DFT results

| Formula | Space group | Theory | Result |
|---|---|---|---|
| ClCu3I2 | Cc, monoclinic | HSE06+D3 | decomposition energy ΔE_d (compound minus competing phases) 14 meV atom⁻¹ |
| BMg2NiO5 | Pbam, orthorhombic | r²SCAN+U | decomposition energy ΔE_d (compound minus competing phases) -5 meV atom⁻¹ |
| N2PaSr2 | P-3m1, trigonal | vdW-DF-cx | decomposition energy ΔE_d (compound minus competing phases) 99 meV atom⁻¹; density of states at the Fermi energy 0.81 per eV per atom |
| LuO6RaSrTa | I-4, tetragonal | DFT (r2SCAN) | decomposition energy ΔE_d (compound minus competing phases) 26 meV atom⁻¹ |
| HNaO4S | P1, triclinic | DFT (r2SCAN) | decomposition energy ΔE_d (compound minus competing phases) 24 meV atom⁻¹ |
| H5NiSr2 | Pmn21, orthorhombic | DFT (r2SCAN) | decomposition energy ΔE_d (compound minus competing phases) 15 meV atom⁻¹ |
| C7Cs2N10 | P1, triclinic | r²SCAN+rVV10 | decomposition energy ΔE_d (compound minus competing phases) 39 meV atom⁻¹ |
| Fe2O3 | R-3, rhombohedral | DFT (r2SCAN) | decomposition energy ΔE_d (compound minus competing phases) 100 meV atom⁻¹ |
| BrI3Zr2 | Cm, monoclinic | r²SCAN+rVV10 | decomposition energy ΔE_d (compound minus competing phases) 20 meV atom⁻¹ |
| I6K2Mn | P21/c, monoclinic | r²SCAN+U+rVV10 | decomposition energy ΔE_d (compound minus competing phases) 95 meV atom⁻¹ |
| Br8HfTh | C2, monoclinic | r²SCAN+rVV10 | decomposition energy ΔE_d (compound minus competing phases) 73 meV atom⁻¹; cohesive energy 4.19 eV atom⁻¹ |
| MnO6Sc2V | R3, rhombohedral | DFT (r2SCAN) | decomposition energy ΔE_d (compound minus competing phases) 51 meV atom⁻¹; cohesive energy 6.38 eV atom⁻¹ |
| O3SeZn | R-3, rhombohedral | r²SCAN+rVV10 | decomposition energy ΔE_d (compound minus competing phases) 45 meV atom⁻¹ |
| Ga3RbS5 | I212121, orthorhombic | DFT (r2SCAN) | decomposition energy ΔE_d (compound minus competing phases) 21 meV atom⁻¹ |
| CsF4Tl3 | Cm, monoclinic | DFT (r2SCAN) | decomposition energy ΔE_d (compound minus competing phases) 12 meV atom⁻¹ |
| Cs4SnF6 | Cm | r²SCAN+rVV10 | decomposition energy ΔE_d (compound minus competing phases) 24 meV atom⁻¹ |